Task: estimate the r2SCAN+rVV10 result for Cs2TiSe3 (space group Cmcm).
Answer: number of electrons in occupied 5p states per Cs atom 6.0, occupied Cs 5p band centre relative to the VBM -8.40 eV, number of electrons in occupied 3d states per Ti atom 2.7, occupied Ti 3d band centre relative to the VBM -2.10 eV, number of electrons in occupied 4p states per Se atom 4.9 and occupied Se 4p band centre relative to the VBM -1.85 eV

Q: What does DFT-r2SCAN give for Sr5Si6 (space group Cmmm)?
A: The number of electrons in occupied 3p states per Si atom is 3.5 and the centre of gravity of the occupied Si 3p states with respect to the Fermi energy is -2.98 eV.

Q: What does DFT-r2SCAN give for Cs2BrClF8 (space group Immm)?
A: The number of electrons in occupied 5p states per Cs atom is 6.0, the occupied Cs 5p band centre relative to the VBM is -5.54 eV, the number of electrons in occupied 4p states per Br atom is 3.3, the occupied Br 4p band centre relative to the VBM is -3.90 eV, the number of electrons in occupied 3p states per Cl atom is 3.5 and the occupied Cl 3p band centre relative to the VBM is -4.89 eV.

Q: What does r2SCAN+U give for Pb2Mo(PO4)(P2O7) (space group P2_1/c)?
A: The number of electrons in occupied 6s states per Pb atom is 1.9, the occupied Pb 6s band centre relative to the VBM is -5.74 eV, the number of electrons in occupied 6p states per Pb atom is 0.8, the occupied Pb 6p band centre relative to the VBM is -4.46 eV, the number of electrons in occupied 4d states per Mo atom is 4.0 and the occupied Mo 4d band centre relative to the VBM is -2.52 eV.